GaAs (F-43m), cadmium on the gallium sublattice at the Ga-core 90° Shockley partial dislocation, Burgers vector 1/6⟨112⟩, line along ⟨110⟩, glide plane (111), core structure: glide set, with the double-period reconstruction, one defect per 16.0 Å of line by HSE06 on r2SCAN geometries (remark: not checked against measurements; includes the potential of a charged line, which depends on the cell) -> transition level above the bulk valence band (+1/-1, at the core) 0.78 eV
Si (Fd-3m), O dopant on the Si lattice site at the Shockley partial with 30° between its line and Burgers vector, Burgers vector 1/6⟨112⟩, line along ⟨110⟩, glide plane (111), core structure: glide set, with its core atoms paired along the line, one defect per 15.4 Å of line by DFT (r2SCAN) (remark: not checked against measurements) -> transition level above the bulk valence band (0/-1, in the bulk) 0.55 eV